revPBE predicts that the (001) surface of SiS2 (space group Pa-3) (11.4 Å film) (remark: doubtful: the cells may differ in a second way, such as a distortion that only some of them made, so their differences needn't come from the stated change) has a valence band maximum below the vacuum level of 5.2 eV. HSE predicts that a (001)-oriented NaHS surface (space group P2_1/m) (11.6 Å film) has a valence band maximum below the vacuum level of 5.9 eV. DFT-LDA predicts that a (100)-oriented Ga3P2As surface (space group I-4m2) (5.8 Å film) has a valence band maximum below the vacuum level of 5.4 eV. PBEsol+D3(BJ) gives a (100)-oriented BaBiO2Cl surface (space group Cmcm) (11.6 Å film) a valence band maximum below the vacuum level of 6.0 eV. GGA-PBE gives a (100)-oriented Pb3CdTe4 surface (space group C2/m) (14.6 Å film) a valence band maximum below the vacuum level of 4.1 eV. PBEsol+D3(BJ) predicts that a (100)-oriented BCT-ZnO surface (11.0 Å film) has a valence band maximum below the vacuum level of 5.8 eV. Experiment gives ZnO (P63mc) an ionisation energy of 8 eV (approximate). GGA-PBEsol gives a (0001)-oriented Mg2Pt3O8 surface (space group R-3m) (14.5 Å film) a valence band maximum below the vacuum level of 6.7 eV. r²SCAN gives the (11-20) surface of In4GaSb5 (space group R3m) (9.3 Å film) a valence band maximum below the vacuum level of 4.8 eV. r²SCAN gives a (010)-oriented ordered In0.5Ga0.25Al0.25As surface (space group Cm) (4.2 Å film) a valence band maximum below the vacuum level of 5.5 eV. HSE06@PBE gives a 2D sheet of GaTe a valence band maximum below the vacuum level of 5.7 eV. vdW-DF-cx predicts that a (11-20)-oriented ordered AlP0.5As0.5 surface (space group R3m) (3.9 Å film) has a valence band maximum below the vacuum level of 5.7 eV. r²SCAN predicts that a (001)-oriented InGaS3 surface (space group C2/m) (21.0 Å film) has a valence band maximum below the vacuum level of 5.8 eV. GGA-PBE predicts that a (001)-oriented ordered Si0.5Ge0.5 surface (space group C2/m) (10.2 Å film, hydrogen-capped) has a valence band maximum below the vacuum level of 4.8 eV. DFT-LDA gives a 2D sheet of ordered ZrNCl0.5Br0.5 (space group R3m) (2 layers) (remark: doubtful) a valence band maximum below the vacuum level of 6.8 eV. PBE+D4 gives a (100)-oriented ordered GaP0.6As0.4 surface (space group I-4m2) (4.0 Å film) a valence band maximum below the vacuum level of 5.3 eV. DFT-LDA gives a 2D sheet of 2H-WTe2 (3 layers) a valence band maximum below the vacuum level of 4.7 eV. DFT-LDA gives a 2D sheet of ordered MoSe0.5S1.5 (space group Cm) (2 layers) (remark: doubtful) a valence band maximum below the vacuum level of 5.0 eV. DFT-LDA predicts that the (010) surface of orthorhombic ZnGeN2 (space group Pna21) (9.6 Å film) has a valence band maximum below the vacuum level of 6.4 eV. WC predicts that a (11-20)-oriented ordered Cs0.5Rb0.5H surface (space group R-3m) (11.0 Å film) has a valence band maximum below the vacuum level of 3.0 eV. GGA-PBE gives a (100)-oriented MgCoO2 surface (space group Pmn2_1) (9.8 Å film) (remark: not the ground state) a valence band maximum below the vacuum level of 3.9 eV. DFT-LDA gives a (010)-oriented In2AlPAs2 surface (space group Cm) (4.1 Å film) a valence band maximum below the vacuum level of 5.5 eV. GGA-PBEsol gives a 2D sheet of ordered Al0.625Ga0.375Te0.5Se0.5 (remark: doubtful) a valence band maximum below the vacuum level of 5.2 eV. PBE0@PBE gives a (11-20)-oriented CaPbTe2 surface (space group R-3m) (6.8 Å film) a valence band maximum below the vacuum level of 4.8 eV. r²SCAN gives a (100)-oriented alpha-Bi2O3 surface (10.8 Å film) a valence band maximum below the vacuum level of 4.7 eV.